Simulation summary

Within r²SCAN, brittle cleavage on a (111) plane containing an interstitial hydrogen layer in Ir [Fm-3m] (hydrogen sheet concentration 15.63/nm², equivalent to 1 in each primitive planar cell, neutral supercell, split at an interlayer distance of 2.22 Å) (remark: not checked against measurements) is found to have a change in the rigid work of separation per H atom (from the pure crystal's) of -1.31 eV, a peak traction (in rigid separation) of 18.5 GPa and a relative change in the peak traction (from the pure crystal's) of -56.7 %.
Within r²SCAN, VSi2 [P6222] (C40 structure, in shear on (0001) along [01-10], other stresses relaxed) is found to have a stiffness of the softest long-wavelength acoustic wave (at 21% shear strain) of 6.2 GPa.
Within PBEsol at r²SCAN's lattice, a vacancy on the aluminum sublattice neighboring aluminum-site silicon in corundum (Al2O3) (charge +1, C3 symmetry, atom: the defect's Si, with 6 O as neighbours) (remark: the ground state's spin is unsure) is found to have a single-atom (Einstein) wavenumber (stiffest axis, with all other atoms held) of 441 cm-1.
SiH2(OCH3)2 + AlH3 → SiH3OCH3 + AlH2(CH3O) (gas-phase ligand exchange) was studied in r²SCAN-D4//ωB97X-D3(BJ) (remark: not checked against measurements), where its reaction enthalpy at 298 K equals -27.3 kJ/mol.
Titanium-site osmium in antiferrodistortive O3SrTi (charge +2, spin 1, about C1 symmetry, nucleus: O with 1 Os at 1.96 Å, 1 Ti at 1.98 Å and 2 Sr at 2.74 to 2.75 Å, 1.96 Å from the atom with the most spin) was studied in HSE06 (remark: some of the distortion may be the host's own), where its principal ¹⁷O hyperfine value (smallest in size) equals -6.42 MHz, its principal ¹⁷O hyperfine value (middle in size) equals -6.62 MHz, its principal ¹⁷O hyperfine value (largest in size) equals 7.31 MHz and its core-polarization part of the isotropic ¹⁷O hyperfine coupling equals 6.44 MHz.
Within r²SCAN, Nb diffusion along the coincidence interface of Rh(111) with Al-terminated α-Al2O3(0001) (matched at 3:1 surface cells, rotated by 30°, Al2O3 strained by -2.2% and -2.2%) (remark: this method missed its lab check; an idealized interface; the cell's two interfaces act on each other across the thin layer) is found to have an energy of the substitutional Nb above the most stable state of Nb there of 0.00 eV.
the dissociation of adsorbed CH3CH2OH into adsorbed CH3CH2O and H on CO-precovered Mo(110) (10.7 CO per nm²) (surface cell area 1.12 nm²) was studied in optB88-vdW//rev-vdW-DF2 (remark: the same calculation in rev-vdW-DF2 missed its lab check on clean surfaces' barriers; any barrier to entering the layer is left out), where its energy of the transition state relative to the gas-phase reactant equals 0.04 eV.
Within r²SCAN on r²SCAN+rVV10 geometries, the reaction Zr-O + NH3 → Zr-NH2 + H-O of one molecule with one Zr-O bond in Zr2Al2O7 in the amorphous state (at one representative 2.02 Å Zr–O bond, attacked Zr coordinated by 7 O, leaving O by 1 Al and 2 Zr at 106° and 121° to that bond) (remark: not checked against measurements; a learned potential made the glass; other bonds change too; the search is unsure in glasses with a metal; includes a lasting rearrangement of the glass) is found to have an energy of the molecule beside the bond before it reacts (relative to the free gas and the empty glass) of 3.19 eV.
Within r²SCAN-D4/SMD//B3LYP-D4, the aqueous cleavage of the Si-O bond of Si(OH)3-OPO(OH)2 (a cluster model of phosphosilicate glass) by HF2⁻ with NH4⁺ (microsolvated by 3 additional H2O, c(preassociated etchant) = 1 mol/L, associative path) (remark: this method missed its lab check) is found to have a Gibbs energy of the reactant complex relative to the separated reactants (25 °C) of -36.0 kJ/mol, a Gibbs energy of the first transition state relative to the separated reactants (Si-F forms and 2 H transfers, 25 °C) of -3.3 kJ/mol, a Gibbs energy of the intermediate relative to the separated reactants (adduct, 25 °C) of -39.2 kJ/mol, a Gibbs energy of the second transition state relative to the separated reactants (Si-O breaks and H transfer, 25 °C) of -29.2 kJ/mol and a Gibbs energy of the product complex relative to the separated reactants (25 °C) of -52.6 kJ/mol.
Within PBEsol, the band of the symmetric N-H stretch of weakly hydrogen-bonded NH2 bonded to Hf and Si (one mode per cell) at the reacting site before the step N-Hf(NH2)(NMe2)2* + NH3 → N-Hf(NH2)2(NMe2)* + HNMe2 (earlier: Hf(NMe2)4 binds at N-H and loses NMe2 as HNMe2, then NH3 replaces the grafted group's NMe2 with NH2, releasing HNMe2) on β-Si3N4(0001) functionalized with NH2 at 6.0/nm² and NH at 6.0/nm² (cell area 1.5 nm²) (remark: such values missed their lab check in r2SCAN+rVV10) is found to have a harmonic wavenumber of 3363 cm-1.
Within optB88-vdW on rev-vdW-DF2 geometries, an ordered monolayer of the amine C10H6F17N (R-NH2 → RNH2*, R = 1H,1H,2H,2H-perfluorodecyl) on bare (110)-oriented NiAl surface (grafting density 2.47 molecules/nm², 2 per simulation cell) (remark: not checked against measurements) is found to have a reaction energy per molecule (from the uncoated surface and the gas, negative if favourable) of -2.07 eV.
Within HISS, an As dangling bond backed by one each of As, Ga and In, with an S atom added, near the interface of Al2O3 on As-terminated In0.5Ga0.5As(001) (distance from interface 1 0.9 Å, within In0.5Ga0.5As, upper (001) face ending in As and adjoining Al2O3) (remark: one site in one model; the carrier is trapped on other atoms nearby; the site was built around H, so may be tight; a lower structure may be missing; the passivant also bonds to other atoms; not checked against measurements) is found to have a binding energy (positive if bound) relative to a free S atom (Fermi level at the VBM of In0.5Ga0.5As) of 3.46 eV.